DFT results

| compound | case | theory | remark | segregation energy from the film's middle (negative if favorable) [eV per Zr] |
|---|---|---|---|---|
| m-HfO2 (-111) slab in vacuum (P21/c, 6 cation layers) | bare, doped with 1 Zr for Hf per 44 Å² cell, dopants in the outermost cation layer | PBEsol on r2SCAN+rVV10 geometries | the same calculation in r2SCAN+rVV10 missed its lab check | -0.118 |